First-principles data

With HSE06 on r²SCAN geometries, we obtain for an O atom (bonded to 1 In and 3 Zn; 3.61 Å from the defect) at interstitial H (charge -1; as a hydroxyl; nearest metals Ga at 2.4 Å, Zn at 2.5 Å, Ga at 3.1 Å, Ga at 3.6 Å and Zn at 3.6 Å) in low-density amorphous structure of InGaZnO₄ at 5.24 grams per cubic centimetre (remark: such values missed their lab check; a learned potential made the glass; it may ionize in a larger cell; metals trap two of the electrons, and in HSE06 such forms are almost never as stable as charge +1; includes a lasting rearrangement of the glass) a ¹⁷O quadrupole coupling constant (C_Q) of -3.45 MHz.